Simulation summary

Within DFT (PBE), the (110) face of tetragonal CoRuSi2 [P4/mmm, no. 123] (8.2 Å film) is found to have a work function of 4.7 eV.